Computed values

With r2SCAN+D3(BJ), we obtain for monoclinic As2Se3 in P21/c (+2.25% biaxial strain in the (010) plane) a d<sub>max</sub> from Se to its first coordination shell of 2.456 Å and a lattice strain Δd/d<sub>0</sub> of the (010) planes of -1.014 %.

With HSE06, we obtain for ordered ZnSe<sub>0.25</sub>S<sub>0.5</sub>Te<sub>0.25</sub> in Cm, #8 (ε_[100] = +1.2%, uniaxial) a d<sub>max</sub> from Se to its first coordination shell of 2.531 Å and a mean lateral strain ε<sub>lat</sub> of -0.357 %.

Calculations on In<sub>2</sub>ZnS<sub>2</sub>Se<sub>2</sub> in P1, #1 (pressurized to 2 GPa) with HSE06 yield a d<sub>max</sub> from Se to its first coordination shell of 2.578 Å and a relative change in volume ΔV/V<sub>0</sub> of -5.101 %.

Calculations on ordered Cs<sub>2</sub>PtSTe<sub>0.5</sub>Se<sub>0.5</sub> in Cm, #8 (pressurized to 2 GPa) with r2SCAN yield a d<sub>max</sub> from Se to its first coordination shell of 2.487 Å and a relative change in volume ΔV/V<sub>0</sub> of -5.885 %.

With r2SCAN+D3(BJ), we obtain for N<sub>2</sub>SeS<sub>2</sub>O<sub>2</sub> in C2/c, #15 (pressurized to 1 GPa) a d<sub>max</sub> from Se to its first coordination shell of 1.812 Å and a relative change in volume ΔV/V<sub>0</sub> of -6.301 %.

Calculations on Mg8SeSTe6 in Pm (-2% uniaxial strain along [010]) with HSE06 yield a d<sub>max</sub> from Se to its first coordination shell of 2.583 Å and a mean lateral strain ε<sub>lat</sub> of 0.660 %.

Calculations on BiSbSTeSe in Cm, #8 (biaxially strained by +2% in the (100) plane) with r2SCAN+D3(BJ) yield a d<sub>max</sub> from Se to its first coordination shell of 3.216 Å and a lattice strain Δd/d<sub>0</sub> of the (100) planes of -2.111 %.

Calculations on ordered Cd<sub>0.75</sub>Zn<sub>0.25</sub>Se<sub>0.75</sub>Te<sub>0.25</sub> in Cm, #8 (pressurized to 1.5 GPa) with HSE06 yield a d<sub>max</sub> from Se to its first coordination shell of 2.672 Å and a relative change in volume ΔV/V<sub>0</sub> of -2.870 %.

Calculations on Zn<sub>2</sub>CdSe<sub>3</sub> in Imm2, #44 with r2SCAN yield a d<sub>max</sub> from Se to its first coordination shell of 2.651 Å.

Calculations on SnPbSeTe in Amm2, #38 (biaxially strained by -1% in the (010) plane) with r2SCAN+rVV10 yield a d<sub>max</sub> from Se to its first coordination shell of 2.666 Å and a lattice strain Δd/d<sub>0</sub> of the (010) planes of 0.678 %.

With r2SCAN+rVV10, we obtain for α-GeSe in Pnma (+1% uniaxial strain along [010]) a d<sub>max</sub> from Se to its first coordination shell of 2.570 Å and a mean lateral strain ε<sub>lat</sub> of -0.456 %.

Calculations on ZnAg<sub>2</sub>SiSSe<sub>3</sub> in Cm, #8 (biaxially strained by -2.4% in the (100) plane) with HSE06 yield a d<sub>max</sub> from Se to its first coordination shell of 2.664 Å and a lattice strain Δd/d<sub>0</sub> of the (100) planes of 2.147 %.

With r2SCAN, we obtain for Ag<sub>2</sub>BaSiS<sub>3</sub>Se in P1, #1 a d<sub>max</sub> from Se to its first coordination shell of 2.894 Å.

With r2SCAN+rVV10, we obtain for alpha-SnSe in Pnma (-0.8% uniaxial strain along [100]) a d<sub>max</sub> from Se to its first coordination shell of 2.768 Å and a mean lateral strain ε<sub>lat</sub> of 0.208 %.

Calculations on ordered InTe<sub>0.25</sub>Se<sub>0.5</sub>S<sub>0.25</sub> in Cm, #8 (biaxially strained by -4.5% in the (100) plane) with r2SCAN+D3(BJ) yield a d<sub>max</sub> from Se to its first coordination shell of 2.625 Å and a lattice strain Δd/d<sub>0</sub> of the (100) planes of 3.316 %.

With r2SCAN, we obtain for Sc4AsSe3 in Cmmm (+1% biaxial strain in the (001) plane) a d<sub>max</sub> from Se to its first coordination shell of 2.862 Å and a lattice strain Δd/d<sub>0</sub> of the (001) planes of -0.712 %.

With HSE06, we obtain for Co<sub>3</sub>KCs<sub>2</sub>Se<sub>6</sub> in C2/m, #12 (biaxially strained by -2.4% in the (100) plane) a d<sub>max</sub> from Se to its first coordination shell of 2.494 Å and a lattice strain Δd/d<sub>0</sub> of the (100) planes of 1.944 %.

With r2SCAN, we obtain for Ca<sub>6</sub>Se<sub>3</sub>O<sub>2</sub> in C2/m, #12 (biaxially strained by -1% in the (001) plane) a d<sub>max</sub> from Se to its first coordination shell of 2.909 Å and a lattice strain Δd/d<sub>0</sub> of the (001) planes of 0.570 %.

Calculations on Hg<sub>5</sub>CdS<sub>2</sub>Se<sub>4</sub> in P1, #1 with r2SCAN yield a d<sub>max</sub> from Se to its first coordination shell of 2.680 Å.

Calculations on Cd4Zn2SeS3Te2 in C2 (-4.5% biaxial strain in the (001) plane) with HSE06 yield a d<sub>max</sub> from Se to its first coordination shell of 2.627 Å and a lattice strain Δd/d<sub>0</sub> of the (001) planes of 5.506 %.

With r2SCAN+rVV10, we obtain for Tl<sub>3</sub>Ca<sub>3</sub>SeS<sub>2</sub>Cl<sub>3</sub> in Cm, #8 (ε_[100] = +2%, uniaxial) a d<sub>max</sub> from Se to its first coordination shell of 3.065 Å and a mean lateral strain ε<sub>lat</sub> of -0.583 %.

With r2SCAN, we obtain for In4HgSeTe2 in P2/m (at 1 GPa) a d<sub>max</sub> from Se to its first coordination shell of 2.964 Å and a relative change in volume ΔV/V<sub>0</sub> of -2.309 %.

With HSE06, we obtain for ordered Sr<sub>0.75</sub>Ca<sub>0.25</sub>Se<sub>2</sub> in P2, #3 (ε_[001] = +1.6%, uniaxial) a d<sub>max</sub> from Se to its first coordination shell of 2.413 Å and a mean lateral strain ε<sub>lat</sub> of -0.687 %.

With r2SCAN+D3(BJ), we obtain for InSbSe<sub>3</sub> in Cmc2<sub>1</sub>, #36 a d<sub>max</sub> from Se to its first coordination shell of 3.067 Å.